Computed values

Calculations on PbSi4C2Ge3 (Imm2) with HSE yield an electronic DOS in a window of about ±0.2 eV centered on the Fermi energy of 0.109 states/eV per atom.

With SCAN, we obtain for Zr2CS (R3m) (remark: doubtful: the average over energy may be far from the value at the Fermi level itself, and can even change the other way) an electronic DOS in a window of about ±0.2 eV centered on the Fermi energy of 0.115 states/eV per atom.